Calculated properties

When a (100) slab of TiPt8 (≈8 Å thick, Pt → Pd substitution at the outermost Pt sites) is calculated with HSE06, the electronic DOS in a window of about ±0.2 eV centered on the Fermi energy is 0.660 states/eV per atom.
When the La2YSb2 (100) surface (space group P4/mbm, no. 127) (12.5 Å thin film) is calculated with HSE06, the electronic DOS in a window of about ±0.2 eV centered on the Fermi energy is 0.906 states/eV per atom.
We ran PBEsol on a (11-20) slab of Y2PtTe (around 12 Å in thickness, indices relative to the ordered structure's axes, outermost Pt exchanged for Ir) (remark: doubtful: the average over energy may be far from the value at the Fermi level itself, and can even change the other way) and found that its electronic DOS in a window of about ±0.2 eV centered on the Fermi energy is 0.436 states/eV per atom.
We ran HSE12 on the Sc6IrSb2 (10-10) surface (space group P-62m, no. 189) (19.8 Å thin film) and found that its electronic DOS in a window of about ±0.2 eV centered on the Fermi energy is 0.587 states/eV per atom.
We ran BLYP on the Ir2Sn3 (110) surface (space group C2/c, no. 15) (10.3 Å thin film) and found that its electronic DOS in a window of about ±0.2 eV centered on the Fermi energy is 0.480 states/eV per atom.
When the (110) surface of Sr2Ca (space group I4/mmm) (14.5 Å film) is calculated with r2SCAN, the electronic DOS in a window of about ±0.2 eV centered on the Fermi energy is 1.261 states/eV per atom.
When the Mg3Au2In (101) surface (space group P4/mmm, no. 123) (6.3 Å thin film) is calculated with r2SCAN+D3(BJ)-ATM, the electronic DOS in a window of about ±0.2 eV centered on the Fermi energy is 0.430 states/eV per atom.
We ran PBEsol on the LaYBi (100) surface (space group P4/nmm, no. 129) (9.2 Å thin film) and found that its electronic DOS in a window of about ±0.2 eV centered on the Fermi energy is 1.480 states/eV per atom.